Si(100)-(2×1):H (one H per dimer atom) after exchange of 3.4 H per nm² for F, one impact of a neutral 25 eV Ar atom, normal incidence, b(F) = 1.44 Å and b(Si) = 1.75 Å, with F 1.5 Å above the top and Si at it, Ts = 0 K, depth counted from the highest atom of the host, positive below
functional: r²SCAN molecular dynamics
remark: one trajectory, not a mean
lattice kinetic energy of the slab at time 1.2 fs: 0.00 eV
lattice kinetic energy of the slab at time 7.1 fs: 0.00 eV
lattice kinetic energy of the slab at time 13 fs: 0.03 eV
lattice kinetic energy of the slab at time 19 fs: 0.61 eV
lattice kinetic energy of the slab at time 25.4 fs: 2.95 eV
lattice kinetic energy of the slab at time 32.1 fs: 4.52 eV